Relaxed structures from a DFT study of Cu on Ga's site at the Ga core of the Lomer edge dislocation in GaP (F-43m)

They can include metastable forms and reference structures, such as a clean host or a free molecule. Learned potentials proposed many of the starting structures, and made any amorphous part.

The defect in the dipole's cell (CuGa279P280), relaxed in r2SCAN:
560
Lattice="19.1433 -19.3605 -1.9294 19.1434 19.3605 1.9258 0 0 15.4207" pbc="T T T"
Ga 19.175 -17.301 -0.002
P 17.37 -15.869 -0.003
P 21.189 -15.919 -0.002
Ga 19.656 -11.769 -0.005
Ga 23.495 -11.806 -0.006
Ga 15.91 -11.671 -0.003
Ga 12.149 -11.509 -0.002
P 25.49 -10.452 -0.003
P 21.594 -10.388 -0.005
P 10.208 -10.259 -0.002
P 14.079 -10.263 -0.003
P 17.819 -10.333 -0.006
Ga 8.286 -6.441 0.01
Ga 12.128 -6.427 0.008
Ga 15.855 -6.295 -0.009
Ga 19.582 -6.217 -0.003
Ga 23.442 -6.204 -0.003
Ga 27.375 -6.123 -0.003
Ga 31.324 -6.123 -0.003
P 10.2 -5.203 0.031
P 6.461 -5.035 0.006
P 13.936 -5.004 -0.014
P 17.647 -4.834 -0.005
P 21.46 -4.824 -0.003
P 25.35 -4.769 -0.003
P 33.35 -4.769 -0.003
P 29.35 -4.654 -0.003
Ga 9.019 -1.154 0.048
Ga 11.433 -1.193 0.032
Ga 5.333 -0.786 0.005
Ga 15.084 -0.786 -0.002
Ga 1.477 -0.712 0.001
Ga 18.936 -0.712 -0.002
Ga 22.824 -0.67 -0.002
Ga 35.878 -0.669 -0.003
Ga 26.779 -0.576 -0.003
Ga 31.924 -0.575 -0.003
P 18.793 -18.647 1.926
Ga 17.587 -14.508 1.925
Ga 21.399 -14.55 1.925
P 23.408 -13.199 1.925
P 19.544 -13.136 1.925
P 15.84 -12.997 1.925
Ga 10.209 -8.971 1.928
Ga 14.074 -8.975 1.928
Ga 17.819 -8.992 1.922
Ga 21.596 -8.998 1.924
Ga 25.481 -9.02 1.925
Ga 29.35 -9.028 1.925
P 8.265 -7.725 1.935
P 12.147 -7.717 1.932
P 15.942 -7.619 1.919
P 19.687 -7.589 1.924
P 23.526 -7.609 1.925
P 27.415 -7.56 1.925
Ga 10.208 -3.889 1.933
Ga 6.575 -3.719 1.931
Ga 13.837 -3.718 1.928
Ga 17.459 -3.482 1.926
Ga 21.278 -3.45 1.925
Ga 25.218 -3.371 1.925
Ga 33.482 -3.371 1.925
Ga 29.35 -3.222 1.925
P 8.45 -2.437 1.934
P 11.961 -2.436 1.945
P 4.922 -2.127 1.928
P 15.492 -2.127 1.925
P 19.278 -2.063 1.925
P 23.139 -2.032 1.925
P 35.562 -2.031 1.924
P 27.15 -1.928 1.925
P 31.552 -1.927 1.925
Ga 7.868 1.841 1.931
Ga 12.563 1.835 1.925
Ga 3.892 2.016 1.929
Ga 16.528 2.014 1.926
Ga 20.385 2.057 1.925
Ga 24.173 2.116 1.925
Ga 34.532 2.118 1.924
Ga 27.702 2.572 1.925
Ga 31.003 2.573 1.925
P 10.209 2.992 1.927
P 5.995 3.334 1.928
P 14.427 3.337 1.927
P 18.373 3.441 1.926
P 22.191 3.488 1.925
P 25.758 3.767 1.925
P 32.947 3.769 1.924
P 29.352 4.118 1.925
Ga 8.268 7.423 1.927
Ga 12.147 7.421 1.927
Ga 16.067 7.559 1.927
Ga 19.902 7.586 1.926
Ga 23.648 7.683 1.925
Ga 27.413 7.85 1.925
P 10.208 8.888 1.927
P 14.068 8.909 1.927
P 17.968 8.975 1.927
P 21.738 9.021 1.925
P 25.479 9.091 1.925
Ga 23.684 13.043 1.927
Ga 19.968 13.139 1.926
Ga 16.112 13.154 1.926
P 18.094 14.535 1.926
P 21.905 14.52 1.926
Ga 19.175 -17.3 3.853
P 17.37 -15.868 3.853
P 21.189 -15.918 3.853
Ga 19.656 -11.768 3.854
Ga 23.496 -11.806 3.856
Ga 15.915 -11.675 3.854
Ga 12.15 -11.511 3.854
P 25.491 -10.452 3.853
P 21.594 -10.388 3.854
P 10.209 -10.263 3.854
P 14.084 -10.269 3.854
P 17.819 -10.332 3.854
Ga 8.293 -6.425 3.855
Ga 12.123 -6.42 3.854
Ga 15.871 -6.312 3.854
Ga 19.589 -6.221 3.853
Ga 23.445 -6.205 3.853
Ga 27.376 -6.123 3.853
Ga 31.324 -6.123 3.852
P 10.205 -5.173 3.854
P 6.459 -5.031 3.855
P 13.956 -5.028 3.854
P 17.654 -4.84 3.853
P 21.464 -4.825 3.853
P 25.352 -4.769 3.853
P 33.349 -4.769 3.852
P 29.351 -4.654 3.852
Ga 8.999 -1.189 3.854
Ga 11.419 -1.188 3.854
Ga 5.33 -0.787 3.855
Ga 15.087 -0.791 3.854
Ga 1.474 -0.713 3.855
Ga 18.94 -0.714 3.853
Ga 22.826 -0.67 3.853
Ga 35.876 -0.669 3.852
Ga 26.78 -0.576 3.853
Ga 31.923 -0.575 3.852
P 7.43 0.517 3.855
P 12.987 0.518 3.854
P 3.524 0.668 3.855
P 16.891 0.668 3.853
P 20.766 0.712 3.853
P 24.655 0.783 3.853
P 34.049 0.785 3.852
P 28.232 1.292 3.853
P 30.473 1.293 3.853
Ga 10.208 4.457 3.854
Ga 6.155 4.721 3.854
Ga 14.265 4.719 3.854
Ga 18.161 4.808 3.853
Ga 21.972 4.847 3.853
Ga 25.659 5.088 3.852
Ga 33.046 5.091 3.852
Ga 29.353 5.364 3.852
P 8.249 5.977 3.854
P 12.168 5.975 3.854
P 16.153 6.163 3.854
P 20.015 6.22 3.853
P 23.72 6.358 3.851
P 27.418 6.567 3.852
P 31.286 6.569 3.851
Ga 14.075 10.34 3.854
Ga 17.962 10.364 3.854
Ga 21.733 10.36 3.853
Ga 25.483 10.377 3.857
P 23.611 11.729 3.854
P 12.142 11.801 3.854
P 16.031 11.751 3.854
P 19.871 11.771 3.854
Ga 18.277 15.91 3.854
Ga 22.096 15.878 3.854
P 20.278 17.297 3.853
P 18.796 -18.646 5.781
Ga 21.403 -14.552 5.783
Ga 17.59 -14.509 5.782
P 23.415 -13.206 5.785
P 19.548 -13.139 5.783
P 15.841 -12.998 5.783
Ga 10.209 -8.971 5.781
Ga 14.074 -8.975 5.779
Ga 17.819 -8.992 5.785
Ga 21.595 -8.996 5.782
Ga 25.482 -9.02 5.781
Ga 29.351 -9.029 5.78
P 8.265 -7.725 5.774
P 12.147 -7.717 5.776
P 15.942 -7.618 5.788
P 19.686 -7.588 5.783
P 23.527 -7.609 5.781
P 27.416 -7.56 5.78
Ga 10.208 -3.889 5.776
Ga 6.575 -3.719 5.779
Ga 13.837 -3.718 5.78
Ga 17.459 -3.482 5.781
Ga 21.278 -3.45 5.781
Ga 25.218 -3.371 5.78
Ga 33.482 -3.371 5.78
Ga 29.35 -3.222 5.78
P 8.451 -2.436 5.774
P 11.962 -2.436 5.764
P 4.922 -2.127 5.782
P 15.493 -2.126 5.782
P 19.278 -2.063 5.781
P 23.139 -2.032 5.781
P 35.562 -2.031 5.78
P 27.15 -1.928 5.78
P 31.552 -1.927 5.78
Ga 7.868 1.841 5.778
Ga 12.563 1.835 5.783
Ga 3.892 2.017 5.782
Ga 16.528 2.014 5.781
Ga 20.386 2.057 5.781
Ga 24.173 2.116 5.781
Ga 34.532 2.119 5.779
Ga 27.702 2.572 5.78
Ga 31.003 2.573 5.78
P 10.209 2.992 5.782
P 5.995 3.334 5.782
P 14.427 3.337 5.78
P 18.373 3.441 5.781
P 22.191 3.489 5.781
P 25.758 3.767 5.78
P 32.947 3.769 5.78
P 29.352 4.119 5.78
Ga 8.268 7.423 5.781
Ga 12.147 7.422 5.781
Ga 16.067 7.559 5.781
Ga 19.901 7.586 5.781
Ga 23.644 7.678 5.781
Ga 27.413 7.847 5.78
P 10.208 8.888 5.781
P 14.068 8.909 5.781
P 17.967 8.975 5.781
P 21.737 9.02 5.781
P 25.475 9.083 5.781
Ga 23.686 13.046 5.781
Ga 19.968 13.139 5.782
Ga 16.111 13.154 5.782
P 18.093 14.535 5.781
P 21.904 14.52 5.781
Ga 19.184 -17.301 7.709
P 17.376 -15.871 7.71
P 21.201 -15.924 7.71
Ga 19.656 -11.768 7.71
Ga 23.496 -11.804 7.709
Ga 15.911 -11.671 7.71
Ga 12.149 -11.509 7.71
P 25.491 -10.452 7.708
P 21.594 -10.387 7.709
P 10.208 -10.259 7.71
P 14.079 -10.263 7.711
P 17.819 -10.333 7.713
Ga 8.286 -6.441 7.699
Ga 12.128 -6.427 7.701
Ga 15.855 -6.295 7.717
Ga 19.582 -6.216 7.71
Ga 23.442 -6.204 7.708
Ga 27.375 -6.123 7.708
Ga 31.324 -6.123 7.708
P 10.2 -5.203 7.678
P 6.461 -5.035 7.703
P 13.936 -5.004 7.722
P 17.646 -4.834 7.712
P 21.46 -4.824 7.709
P 25.35 -4.768 7.708
P 33.35 -4.769 7.708
P 29.35 -4.654 7.708
Ga 9.019 -1.154 7.66
Ga 11.433 -1.193 7.677
Ga 5.333 -0.785 7.705
Ga 15.084 -0.786 7.709
Ga 1.477 -0.712 7.709
Ga 18.936 -0.712 7.709
Ga 22.824 -0.669 7.708
Ga 35.878 -0.668 7.707
Ga 26.779 -0.576 7.708
Ga 31.924 -0.575 7.708
P 7.429 0.524 7.708
P 12.991 0.519 7.706
P 3.528 0.669 7.71
P 16.89 0.67 7.709
P 20.765 0.712 7.709
P 24.654 0.783 7.709
P 34.051 0.786 7.707
P 28.232 1.291 7.708
P 30.474 1.293 7.708
Ga 10.211 4.464 7.705
Ga 6.165 4.709 7.715
Ga 14.267 4.72 7.709
Ga 18.16 4.807 7.709
Ga 21.972 4.847 7.71
Ga 25.66 5.088 7.709
Ga 33.047 5.091 7.708
Ga 29.353 5.364 7.708
P 8.251 5.978 7.708
P 12.171 5.978 7.707
P 16.154 6.165 7.707
P 20.015 6.219 7.709
P 23.72 6.358 7.71
P 27.419 6.567 7.709
P 31.287 6.568 7.708
Ga 14.075 10.338 7.71
Ga 17.961 10.362 7.709
Ga 21.733 10.359 7.708
Ga 25.483 10.377 7.704
P 16.03 11.75 7.709
P 23.61 11.729 7.707
P 12.142 11.801 7.709
P 19.87 11.77 7.709
Ga 18.277 15.91 7.709
Ga 22.096 15.878 7.708
P 20.278 17.297 7.709
P 18.815 -18.649 9.636
Ga 21.405 -14.552 9.636
Ga 17.59 -14.508 9.636
P 23.415 -13.205 9.636
P 19.548 -13.14 9.636
P 15.84 -12.998 9.637
Ga 10.21 -8.967 9.637
Ga 14.068 -8.967 9.638
Ga 17.814 -8.987 9.639
Ga 21.593 -8.995 9.636
Ga 25.481 -9.02 9.636
Ga 29.35 -9.029 9.635
P 8.27 -7.715 9.636
P 12.141 -7.704 9.638
P 15.936 -7.612 9.643
P 19.684 -7.586 9.637
P 23.525 -7.609 9.636
P 27.415 -7.56 9.635
Ga 10.229 -3.942 9.603
Ga 6.559 -3.736 9.634
Ga 13.771 -3.658 9.637
Ga 17.435 -3.471 9.638
Ga 21.269 -3.447 9.636
Ga 25.215 -3.37 9.635
Ga 33.484 -3.371 9.635
Ga 29.349 -3.223 9.635
P 8.473 -2.483 9.553
P 11.864 -2.387 9.622
P 4.93 -2.125 9.636
P 15.468 -2.111 9.645
P 19.265 -2.061 9.637
P 23.134 -2.032 9.636
P 35.566 -2.031 9.635
P 27.148 -1.928 9.635
P 31.554 -1.927 9.635
Ga 7.926 1.838 9.627
Ga 3.912 2.016 9.636
Ga 16.52 2.017 9.638
Ga 20.383 2.057 9.637
Ga 24.173 2.116 9.636
Ga 34.536 2.118 9.635
Ga 27.703 2.572 9.636
Ga 31.005 2.573 9.635
P 10.223 3.003 9.629
P 6.024 3.315 9.646
P 14.423 3.338 9.631
P 18.37 3.44 9.636
P 22.19 3.487 9.637
P 25.759 3.766 9.636
P 32.949 3.768 9.636
P 29.354 4.118 9.636
Ga 8.27 7.423 9.637
Ga 12.147 7.419 9.637
Ga 16.066 7.556 9.637
Ga 19.901 7.586 9.637
Ga 23.648 7.683 9.636
Ga 27.413 7.85 9.636
P 10.209 8.888 9.637
P 14.068 8.907 9.637
P 17.966 8.972 9.637
P 21.738 9.02 9.636
P 25.479 9.091 9.636
Ga 23.684 13.043 9.635
Ga 19.968 13.138 9.637
Ga 16.112 13.153 9.637
P 18.094 14.535 9.637
P 21.905 14.52 9.636
Ga 12.577 1.809 9.658
Ga 19.184 -17.301 11.564
P 17.376 -15.871 11.563
P 21.202 -15.924 11.561
Ga 19.656 -11.769 11.563
Ga 23.495 -11.805 11.562
Ga 15.91 -11.671 11.564
Ga 12.148 -11.509 11.564
P 25.491 -10.452 11.563
P 21.593 -10.388 11.563
P 10.208 -10.258 11.565
P 14.078 -10.263 11.564
P 17.818 -10.333 11.564
Ga 8.298 -6.429 11.565
Ga 12.122 -6.41 11.564
Ga 15.842 -6.281 11.564
Ga 19.577 -6.214 11.563
Ga 23.44 -6.204 11.563
Ga 27.374 -6.123 11.563
Ga 31.324 -6.124 11.563
P 10.2 -5.168 11.565
P 6.463 -5.033 11.565
P 13.926 -4.981 11.564
P 17.641 -4.83 11.564
P 21.457 -4.823 11.563
P 25.348 -4.768 11.563
P 33.35 -4.769 11.563
P 29.35 -4.654 11.563
Ga 8.91 -1.452 11.565
Cu 11.703 -1.365 11.565
Ga 5.382 -0.806 11.565
Ga 15.031 -0.755 11.564
Ga 1.501 -0.715 11.566
Ga 18.924 -0.708 11.564
Ga 22.821 -0.669 11.563
Ga 35.888 -0.669 11.562
Ga 26.778 -0.576 11.563
Ga 31.928 -0.575 11.563
P 7.588 0.483 11.565
P 12.908 0.491 11.564
P 3.578 0.663 11.565
P 16.873 0.667 11.564
P 20.759 0.71 11.564
P 24.652 0.782 11.564
P 34.059 0.784 11.562
P 28.234 1.29 11.563
P 30.475 1.292 11.563
Ga 10.208 4.459 11.565
Ga 6.165 4.714 11.565
Ga 14.264 4.711 11.564
Ga 18.16 4.806 11.564
Ga 21.973 4.848 11.564
Ga 25.66 5.088 11.563
Ga 33.046 5.091 11.563
Ga 29.353 5.364 11.563
P 8.251 5.979 11.565
P 12.169 5.974 11.565
P 16.151 6.16 11.564
P 20.015 6.219 11.564
P 23.721 6.359 11.563
P 27.419 6.567 11.563
P 31.286 6.569 11.563
Ga 14.075 10.337 11.565
Ga 17.961 10.362 11.564
Ga 21.734 10.36 11.564
Ga 25.488 10.383 11.564
P 16.03 11.749 11.564
P 23.612 11.73 11.563
P 12.142 11.8 11.565
P 19.871 11.769 11.564
Ga 18.281 15.91 11.565
Ga 22.099 15.875 11.564
P 20.286 17.299 11.564
P 18.796 -18.647 13.491
Ga 21.404 -14.553 13.489
Ga 17.589 -14.509 13.49
P 23.415 -13.207 13.486
P 19.548 -13.14 13.489
P 15.84 -12.998 13.491
Ga 10.21 -8.967 13.492
Ga 14.068 -8.967 13.49
Ga 17.814 -8.987 13.488
Ga 21.593 -8.995 13.489
Ga 25.481 -9.02 13.49
Ga 29.35 -9.029 13.49
P 8.27 -7.715 13.494
P 12.141 -7.704 13.491
P 15.936 -7.612 13.485
P 19.684 -7.586 13.489
P 23.525 -7.609 13.49
P 27.415 -7.56 13.49
Ga 10.229 -3.942 13.526
Ga 6.559 -3.736 13.495
Ga 13.771 -3.658 13.491
Ga 17.435 -3.471 13.49
Ga 21.269 -3.447 13.491
Ga 25.215 -3.37 13.49
Ga 33.484 -3.371 13.49
Ga 29.349 -3.223 13.49
P 11.864 -2.387 13.508
P 4.93 -2.125 13.495
P 15.468 -2.111 13.483
P 19.265 -2.062 13.49
P 23.133 -2.032 13.491
P 35.566 -2.031 13.489
P 27.148 -1.928 13.49
P 31.554 -1.927 13.49
Ga 7.926 1.838 13.503
Ga 12.577 1.809 13.471
Ga 3.913 2.015 13.495
Ga 16.52 2.017 13.49
Ga 20.383 2.058 13.491
Ga 24.173 2.116 13.491
Ga 34.536 2.118 13.49
Ga 27.703 2.572 13.49
Ga 31.005 2.573 13.491
P 10.223 3.003 13.501
P 6.024 3.314 13.484
P 14.423 3.338 13.498
P 18.371 3.44 13.492
P 22.191 3.488 13.491
P 25.759 3.766 13.49
P 32.949 3.768 13.49
P 29.354 4.118 13.49
Ga 8.27 7.423 13.493
Ga 12.147 7.419 13.492
Ga 16.066 7.555 13.492
Ga 19.901 7.586 13.491
Ga 23.648 7.683 13.491
Ga 27.414 7.85 13.491
P 10.209 8.888 13.492
P 14.068 8.907 13.492
P 17.967 8.972 13.492
P 21.738 9.02 13.491
P 25.479 9.091 13.491
Ga 23.684 13.043 13.491
Ga 19.968 13.137 13.491
Ga 16.112 13.153 13.492
P 18.095 14.535 13.492
P 21.905 14.519 13.491
P 8.473 -2.483 13.576
P 7.429 0.524 15.422
P 12.991 0.519 15.422
P 3.528 0.669 15.42
P 16.89 0.67 15.419
P 20.765 0.711 15.418
P 24.654 0.782 15.418
P 34.051 0.785 15.417
P 28.232 1.291 15.418
P 30.473 1.292 15.418
Ga 10.211 4.464 15.424
Ga 6.165 4.709 15.415
Ga 14.267 4.72 15.42
Ga 18.16 4.807 15.419
Ga 21.973 4.848 15.418
Ga 25.66 5.088 15.418
Ga 33.046 5.091 15.417
Ga 29.353 5.365 15.418
P 8.251 5.978 15.421
P 12.171 5.978 15.422
P 16.155 6.164 15.422
P 20.015 6.219 15.419
P 23.721 6.359 15.418
P 27.419 6.567 15.418
P 31.286 6.569 15.417
Ga 14.075 10.338 15.419
Ga 17.961 10.362 15.419
Ga 21.734 10.36 15.418
Ga 25.488 10.383 15.418
P 16.03 11.75 15.419
P 23.612 11.73 15.419
P 12.142 11.801 15.42
P 19.871 11.77 15.419
Ga 18.281 15.91 15.419
Ga 22.099 15.875 15.419
P 20.286 17.299 15.418
